Computed values

monoclinic Bi$_{4}$Pd$_{3}$Pt in No. 8
functional: DFT-r2SCAN
width of the photon-energy range with hyperbolic dispersion: 0.00 eV
average interband contribution to Im(ε) in the 800–2500 nm range: 53

orthorhombic Pd$_{4}$Sb$_{3}$Sn in No. 44
functional: DFT-r2SCAN
width of the photon-energy range with hyperbolic dispersion: 0.00 eV
average interband contribution to Im(ε) in the 800–2500 nm range: 39